Calculated properties

With DFT-r2SCAN, we obtain for an O atom (bonded to 4 In; 3.44 Å from the defect) at an O vacancy holding one H (charge -1; as H on metal; the missing O was bonded to 3 In; nearest metals In at 1.9 Å, In at 2.0 Å, In at 2.7 Å, Zn at 3.0 Å and Zn at 3.1 Å) in indium zinc oxide (amorphous, 2 In per 1 Zn) (remark: not checked against measurements; a learned potential made the glass; it may ionize in a larger cell; metals trap two of the electrons, and in HSE06 such forms are almost never as stable as charge +1; without the cell's charged background, about 0.2 eV higher per unit of positive charge; with the core hole its sign may differ) an initial-state O 1s core-level shift (CLS) from the mean O binding energy in the defect-free film of 0.83 eV and a change in the atom's initial-state O 1s binding energy on introducing the defect of 0.26 eV. With PBEsol + non-self-consistent spin-orbit coupling on rescaled r2SCAN geometries, we obtain for an isolated [100] nanowire with a diameter of 0.96 nm, made of Al2Au (space group Fm-3m) (wire stoichiometry Al16Au8, 24 atoms in the 1D unit cell, temperature 300 K, axial current flow) (remark: not checked against measurements) a G_ball of 3.32 G₀, a specific ballistic conductance Gb/A of 0.357 ×10¹⁵ S/m², a ratio of ballistic conductance per cross-sectional area to that of the bulk of 0.540 and a conductivity relative to bulk at the same constant relaxation time of 0.263. Calculations on a Zn atom (bonded to 5 O at 2.00 to 2.24 Å) in amorphous In-Zn oxide (In:Zn = 1:5) (defect-free, quenched sample 4) with DFT-r2SCAN (remark: such values missed their lab check; a learned potential made the glass) yield a ⁶⁷Zn quadrupolar coupling constant C_Q of 9.9 MHz and a quadrupole asymmetry parameter η of 0.58. With r2SCAN+rVV10, we obtain for hexafluoroacetylacetone (enol) adsorbed on Si(110), with one H on each top Si atom (molecular adsorption, coverage 0.80 nm⁻²) (remark: at best metastable, as a reacted form is lower in r2SCAN+rVV10) a net atoms-in-molecules (Bader) charge on the adsorbate of -0.05 e and an E_vac(after adsorption) − E_vac(before adsorption) of 0.04 eV.